DFT results

Compound & System & Functional & Remark & Electron affinity (EA) [eV] \\
\hline
ordered InTe0.25Se0.25S0.5 & sheet, uniaxial strain of +2% in the sheet plane, transverse to the shortest primitive vector, no Poisson relaxation & PBE & doubtful & 4.7 \\
aurous chloride (AuCl) & nanosheet, on the lattice of AuBr & LDA & - & 3.6 \\